Calculated properties

1. a free-standing (101) film of 3 cation layers cut from polar orthorhombic (Pca21) ZrO2, polar axis c, bare, faces named by its polarization as cut: r2SCAN+rVV10 (remark: not checked against measurements) ΔE_bulk of the parent phase relative to the m-phase (P21/c) 34.8 meV per cation
2. slab model of the tetragonal Hf0.5Zr0.5O2 (112) surface (P42/nmc, free-standing, 8 cation layers), indices based on a 3.6 × 3.6 × 5.2 Å unit cell, layered Hf/Zr ordering, bare surfaces: r2SCAN+rVV10 (remark: not checked against measurements) ΔE_bulk of the parent phase relative to the m-phase (P21/c) 94.9 meV per cation
3. slab model of the tetragonal HfO2 (100) surface (P42/nmc, free-standing, 8 cation layers), Miller indices referred to a 3.6 × 3.6 × 5.2 Å cell, clean surface: HSE06 on r2SCAN+rVV10 geometries (remark: not checked against measurements) ΔE_bulk of the parent phase relative to the m-phase (P21/c) 154.7 meV per cation